Calculated properties

Within LDA, Ta2TiHfO8 (space group C222) is found to have a net moment of 0.10 μB/atom. Within MACE-MPA-0 (machine-learned potential), Ni3SO6 (space group R3) (remark: not the ground state) is found to have a shear modulus (Hill average) of 96.68 GPa, a Young's modulus (Hill average) of 253.7 GPa, an elastic constant C11 of 384.9 GPa, an elastic constant C12 of 171.5 GPa, an elastic constant C13 of 138.8 GPa and an elastic constant C33 of 359.7 GPa. GaAlAsSb (space group R3m) (+3% biaxial strain in the (0001) plane) was studied in HSE06@PBE, where its calculated smallest direct gap equals 0.751 eV. TaHfN (space group Pm) was studied in PET-OMat-S (machine-learned potential), where its energy of formation equals -1.13 eV/atom.